DFT results

According to DFT (LDA), a two-dimensional (2D) nanosheet of InGaSeTe (space group R3m, #160) (1L) (remark: doubtful) has an ionization energy of 5.11 eV.
According to PW91, a thin (11$\bar{2}$0)-oriented layer of ScAlN$_2$ (t$_{film}$ ≈ 9 Å, surface ∥ parent {110}_cubic, outermost Al → Ga) has an ionization energy of 3.75 eV.
According to PW91, the (110) cubic CdS surface (space group F$\bar{4}$3m, #216) (film thickness 12.5 Å) has an ionization energy of 6.04 eV. As measured, CdS (phase not stated) has an ionisation energy of 6.7 eV (single crystal, (110) face, 1x1 surface).
At the DFT-r2SCAN level, a sheet of BiSbS3 (space group P21/m) (1 layer) shows an ionization energy of 6.09 eV.
According to DFT (LDA), the (110) surface of zinc-blende GaN (space group F-43m) (8.0 Å film) has an ionization energy of 6.05 eV. In the lab, GaN (P63mc) shows an ionisation energy of 7.5 eV (p-type; sum of electron affinity and band gap).
According to DFT-PBE, the (010) SnGeSeTe surface (space group Cm, #8) (film thickness 10.4 Å) has an ionization energy of 4.51 eV.
At the PBE+D3(BJ) level, the (111) cuprite-type Ag$_2$O surface (film thickness 8.2 Å) shows an ionization energy of 5.04 eV.
According to DFT-PBE, the (11$\bar{2}$0) InAlSbAs surface (space group P3m1, #156) (film thickness 6.6 Å) has an ionization energy of 5.08 eV.
At the DFT-r2SCAN level, the (11$\bar{2}$0) BeGeAs$_2$ surface (space group R3m, #160) (film thickness 7.6 Å) shows an ionization energy of 5.17 eV.
At the RPBE+D3 level, the (0001) beta-Si$_3$N$_4$ surface (film thickness 4.3 Å) shows an ionization energy of 5.49 eV.
According to DFT-PBEsol, the (10-10) surface of wurtzite ZnSe (space group P63mc) (14.0 Å film) has an ionization energy of 5.71 eV. Measurements on ZnSe (phase not stated) find an ionisation energy of 6.82 eV (photothreshold).
According to DFT (LDA), the (11$\bar{2}$0) InAlSb$_2$ surface (space group R3m, #160) (film thickness 4.4 Å) has an ionization energy of 5.16 eV.